PET-OMAD-S (machine-learned potential) predicts that In10GaPb [C2] has a lowest zone-center optical phonon frequency (negative if imaginary) of 25.20 cm^-1.
MACE-MPA-0 (machine-learned potential) predicts that CrCuSeTe [P3m1] has a lowest zone-center optical phonon frequency (negative if imaginary) of 43.58 cm^-1.
DFT (PBE) predicts that VSiC2 [P63mc] has a lowest zone-center optical phonon frequency (negative if imaginary) of 103.1 cm^-1.
MACE-MPA-0 (machine-learned potential) predicts that GeSc2Se4 [I-4m2] has a lowest zone-center optical phonon frequency (negative if imaginary) of -30.56 cm^-1.